{"formula": "antiperovskite Mn₃RhN", "sg": "Pm-3m", "xc": "r2SCAN", "energy to give off solid Mn [eV per Mn atom]": 0.52}